DFT results

Within DFT-r2SCAN, Mo₅Sc [No. 65] is found to have an avg. Bader charge (Sc) of 1.37 e and an avg. Bader charge (Mo) of -0.27 e.
BiLa₂As₃ [No. 44] was studied in r²SCAN+rVV10, where its avg. Bader charge (La) equals 1.68 e, its avg. Bader charge (Bi) equals 0.69 e and its avg. Bader charge (As) equals -1.35 e.
ZnAuNbTa [No. 35] was studied in DFT-r2SCAN, where its avg. Bader charge (Ta) equals 0.22 e, its avg. Bader charge (Nb) equals 0.51 e, its avg. Bader charge (Au) equals -0.69 e and its avg. Bader charge (Zn) equals -0.04 e.
La3NiRh2InSn2 [Amm2] was studied in DFT-r2SCAN, where its avg. Bader charge (La) equals 1.39 e, its avg. Bader charge (Ni) equals -0.69 e, its avg. Bader charge (Rh) equals -1.29 e, its avg. Bader charge (In) equals -0.21 e and its avg. Bader charge (Sn) equals -0.35 e.
Within r²SCAN+rVV10, CaCsAsI₆ [No. 149] is found to have an avg. Bader charge (Cs) of 0.84 e, an avg. Bader charge (Ca) of 1.51 e, an avg. Bader charge (As) of 0.70 e and an avg. Bader charge (I) of -0.51 e.
Within DFT-r2SCAN, Ir₅CoFe₂ [No. 139] is found to have an avg. Bader charge (Fe) of 0.84 e, an avg. Bader charge (Co) of 0.45 e and an avg. Bader charge (Ir) of -0.42 e.
Within r²SCAN+rVV10, C₁₄H₁₅ClN₂ [No. 4] is found to have an avg. Bader charge (C) of 0.14 e, an avg. Bader charge (H) of 0.05 e, an avg. Bader charge (N) of -1.24 e and an avg. Bader charge (Cl) of -0.28 e.
Within DFT-r2SCAN, Pt₂ThAc [No. 166] is found to have an avg. Bader charge (Ac) of 1.66 e, an avg. Bader charge (Th) of 1.89 e and an avg. Bader charge (Pt) of -1.77 e.
Within DFT-r2SCAN, Sn₃Ti₇O₂₀ [No. 65] is found to have an avg. Bader charge (Ti) of 2.39 e, an avg. Bader charge (Sn) of 2.62 e and an avg. Bader charge (O) of -1.23 e.
Within DFT-r2SCAN, SnCoSc [No. 129] is found to have an avg. Bader charge (Sc) of 1.51 e, an avg. Bader charge (Co) of -0.64 e and an avg. Bader charge (Sn) of -0.87 e.
Within DFT-r2SCAN, CoS [No. 83] is found to have an avg. Bader charge (Co) of 0.85 e and an avg. Bader charge (S) of -0.85 e.
La₂S₃O₁₂ [No. 167] was studied in DFT-r2SCAN, where its avg. Bader charge (La) equals 2.38 e, its avg. Bader charge (S) equals 4.14 e and its avg. Bader charge (O) equals -1.43 e.
Within DFT-r2SCAN, Zn₆La [No. 62] is found to have an avg. Bader charge (La) of 1.36 e and an avg. Bader charge (Zn) of -0.23 e.
Zr2Ti2Co [C2/m] was studied in DFT-r2SCAN, where its avg. Bader charge (Zr) equals 0.68 e, its avg. Bader charge (Ti) equals 0.32 e and its avg. Bader charge (Co) equals -1.99 e.
Within DFT-r2SCAN, NiFeYGe₂ [No. 119] is found to have an avg. Bader charge (Y) of 1.73 e, an avg. Bader charge (Fe) of 0.07 e, an avg. Bader charge (Ni) of -0.39 e and an avg. Bader charge (Ge) of -0.71 e.
Within DFT-r2SCAN, PbZnFr₂ [No. 63] is found to have an avg. Bader charge (Fr) of 0.64 e, an avg. Bader charge (Zn) of -0.22 e and an avg. Bader charge (Pb) of -1.05 e.
Within DFT-r2SCAN, Pd₂YGe [No. 62] is found to have an avg. Bader charge (Y) of 1.77 e, an avg. Bader charge (Pd) of -0.79 e and an avg. Bader charge (Ge) of -0.19 e.
Within DFT-r2SCAN, Li6B4O9 [P21/c] is found to have an avg. Bader charge (Li) of 0.90 e, an avg. Bader charge (B) of 2.41 e and an avg. Bader charge (O) of -1.67 e.
Within r²SCAN+rVV10, C₁₈H₈N₄Se₂Te₂ [No. 2] is found to have an avg. Bader charge (C) of 0.09 e, an avg. Bader charge (H) of 0.12 e, an avg. Bader charge (N) of -1.31 e, an avg. Bader charge (Te) of 0.88 e and an avg. Bader charge (Se) of 0.44 e.
AuRhY₂C [No. 123] was studied in DFT-r2SCAN, where its avg. Bader charge (Y) equals 1.80 e, its avg. Bader charge (Rh) equals -0.54 e, its avg. Bader charge (Au) equals -1.58 e and its avg. Bader charge (C) equals -1.49 e.
Within r²SCAN+U, SnMoF6 [C2/m] is found to have an avg. Bader charge (Sn) of 1.75 e, an avg. Bader charge (Mo) of 2.65 e and an avg. Bader charge (F) of -0.73 e.
AlCu₂Y [No. 225] was studied in DFT-r2SCAN, where its avg. Bader charge (Y) equals 1.55 e, its avg. Bader charge (Cu) equals -0.98 e and its avg. Bader charge (Al) equals 0.41 e.
Within DFT-r2SCAN, Cu₂CoLa₆ [No. 14] is found to have an avg. Bader charge (La) of 0.78 e, an avg. Bader charge (Co) of -1.50 e and an avg. Bader charge (Cu) of -1.60 e.
IrBa₂O₄ [No. 139] was studied in DFT-r2SCAN, where its avg. Bader charge (Ba) equals 1.55 e, its avg. Bader charge (Ir) equals 1.73 e and its avg. Bader charge (O) equals -1.21 e.
Within r²SCAN+U, Mn₃Fe₂CrP₆O₂₄ [No. 1] is found to have an avg. Bader charge (Mn) of 2.03 e, an avg. Bader charge (Fe) of 1.80 e, an avg. Bader charge (Cr) of 2.01 e, an avg. Bader charge (P) of 3.90 e and an avg. Bader charge (O) of -1.46 e.
Within r²SCAN+rVV10, NpBaTlS₄ [No. 107] is found to have an avg. Bader charge (Tl) of 0.67 e, an avg. Bader charge (Ba) of 1.54 e, an avg. Bader charge (Np) of 2.01 e and an avg. Bader charge (S) of -1.05 e.
Pd₇ScGe₂ [No. 139] was studied in DFT-r2SCAN, where its avg. Bader charge (Sc) equals 1.68 e, its avg. Bader charge (Pd) equals -0.38 e and its avg. Bader charge (Ge) equals 0.50 e.
Cu₃LaSr₂O₆ [No. 123] was studied in r²SCAN+U, where its avg. Bader charge (Sr) equals 1.61 e, its avg. Bader charge (La) equals 2.10 e, its avg. Bader charge (Cu) equals 0.86 e and its avg. Bader charge (O) equals -1.31 e.
Sn₂TlKF₆ [No. 15] was studied in DFT-r2SCAN, where its avg. Bader charge (K) equals 0.91 e, its avg. Bader charge (Tl) equals 0.80 e, its avg. Bader charge (Sn) equals 1.52 e and its avg. Bader charge (F) equals -0.79 e.
Within DFT-r2SCAN, ZrSc₅ [No. 8] is found to have an avg. Bader charge (Sc) of 0.58 e and an avg. Bader charge (Zr) of -2.59 e.
Within DFT-r2SCAN, GaIr₆Cr₅ [No. 71] is found to have an avg. Bader charge (Cr) of 0.99 e, an avg. Bader charge (Ir) of -0.94 e and an avg. Bader charge (Ga) of 0.67 e.
GaNi₁₄Cr [No. 123] was studied in DFT-r2SCAN, where its avg. Bader charge (Cr) equals 0.83 e, its avg. Bader charge (Ni) equals -0.09 e and its avg. Bader charge (Ga) equals 0.45 e.